DFT results

We ran LC-ωPBE-D3(BJ)/SMD//B3LYP-D4 on the aqueous cleavage of the Ge-O bond of Ge(OH)F2-OSiH3 (a cluster model of SiGe's oxide) by OH⁻ (3 further explicit waters, etchant at 1 mol/L, associative path) (remark: this method missed its lab check) and found that its Int3 adduct free energy vs. free reactants (25 °C) is -64.2 kJ/mol, its G(TS4) − G(separated reactants) at 25 °C (TS4 involving 2 H transfers) is -32.8 kJ/mol, its Gibbs free energy change from the separated reactants to the fourth intermediate (an adduct) at 25 °C is -50.5 kJ/mol, its relative Gibbs energy of transition state 5 (Ge–O scission, 25 °C, separated reactants = 0) is -48.2 kJ/mol and its G_rel of the product complex (25 °C, reference: infinitely separated reactants) is -83.2 kJ/mol.
We ran r2SCAN-D4/SMD//B3LYP-D4 on H3PO4-mediated Ti–O bond scission in the TiO2 model cluster Ti(OH)3-OTi(OH)3 in water (+1 explicit H₂O, etchant 1 mol/L, metal coordinates the incoming group first) (remark: this method missed its lab check; includes the metal's uptake of water; the metal may hold too few waters; forms with a further bridge, which can be much lower, were left out) and found that its third-intermediate free energy relative to infinitely separated reactants (non-water ligand added to the metal, bond still intact, T = 25 °C) is -18.5 kJ/mol and its G_rel of the product complex (25 °C, reference: infinitely separated reactants) is -4.6 kJ/mol.
When acid hydrolytic scission of the B–N bond in B(NH2)2–NHB(NH2)2 by H3O⁺ in water (boron nitride cluster model) (3 additional explicit water molecules, 1 M etchant, associative mechanism) is calculated with PBE0-D3(BJ)/SMD//B3LYP-D4 (remark: this method missed its lab check), the Int3 adduct free energy vs. free reactants (25 °C) is -69.2 kJ/mol, the Gibbs free energy change from the separated reactants to the fourth intermediate (an adduct) at 25 °C is -31.7 kJ/mol, the relative free energy ΔG of the adduct IM5 at 25 °C (separated reactants taken as zero) is -49.1 kJ/mol, the ΔG‡ of the B-N bond-breaking transition state TS6 with respect to the separated reactants at 25 °C is -17.4 kJ/mol and the G_rel of the product complex (25 °C, reference: infinitely separated reactants) is -48.3 kJ/mol.
We ran r2SCAN-D4/SMD//B3LYP-D4 on Si-O bond breaking by aqueous F⁻ etchant in the SiF3-OHf(OH)3 cluster model of Hf silicate (3 additional explicit water molecules, 1 M etchant, associative mechanism) (remark: this method missed its lab check; includes the metal's uptake of water; the metal may hold too few waters; forms with a further bridge, which can be much lower, were left out) and found that its Int3 adduct free energy vs. free reactants (25 °C) is -64.6 kJ/mol, its Gibbs free energy of the fourth transition state (Si-O bond cleavage) relative to the separated reactants at 25 °C is -27.6 kJ/mol and its G_rel of the product complex (25 °C, reference: infinitely separated reactants) is -47.6 kJ/mol.
When the Zr–O cleavage reaction Zr(OH)3–OSi(OH)3 + H2O2 in water (zirconium silicate cluster model, O–O bond unbroken) (3 additional explicit H₂O, etchant at 1 mol L⁻¹, path starting with binding of the new group at the metal center) is calculated with LC-ωPBE-D3(BJ)/SMD//B3LYP-D4 (remark: this method missed its lab check; includes the metal's uptake of water; the metal may hold too few waters; forms with a further bridge, which can be much lower, were left out), the third-intermediate free energy relative to infinitely separated reactants (non-water ligand added to the metal, bond still intact, T = 25 °C) is -48.5 kJ/mol, the G(TS4) − G(separated reactants) at 25 °C (TS4 involving 2 H transfers) is -9.6 kJ/mol, the free energy of intermediate INT4 relative to the separated reactants, unbroken bond and a new non-water ligand bound to the metal, 25 °C is -12.8 kJ/mol, the relative Gibbs energy of transition state 5 (Zr–O scission, 25 °C, separated reactants = 0) is 6.4 kJ/mol and the G_rel of the product complex (25 °C, reference: infinitely separated reactants) is -15.9 kJ/mol.
We ran PBE0-D3(BJ)/SMD//B3LYP-D4 on the aqueous etching reaction in which HF acts with HCl to split the Si–N bond of Si(NHSiH3)(NH2)2-NHSiH3 (a model cluster for Si3N4) (associative mechanism, 3 additional explicit waters, preformed etchant complex at 1 mol/L) (remark: this method missed its lab check) and found that its Int3 adduct free energy vs. free reactants (25 °C) is -116.2 kJ/mol, its Gibbs free energy of the fourth transition state (Si-N bond cleavage) relative to the separated reactants at 25 °C is -105.7 kJ/mol and its G_rel of the product complex (25 °C, reference: infinitely separated reactants) is -122.7 kJ/mol.
When Si–O bond cleavage in water of the SiON model cluster Si(NH2)2(OH)–OSiH3 by HF2⁻ accompanied by NH4⁺ (associative mechanism, 3 additional explicit waters, preformed etchant complex at 1 mol/L) is calculated with ωB97M-V/C-PCM//B3LYP-D4 (remark: this method missed its lab check), the Int3 adduct free energy vs. free reactants (25 °C) is -64.1 kJ/mol, the Gibbs free energy of the fourth transition state (Si-O bond cleavage) relative to the separated reactants at 25 °C is 24.1 kJ/mol and the G_rel of the product complex (25 °C, reference: infinitely separated reactants) is 15.6 kJ/mol.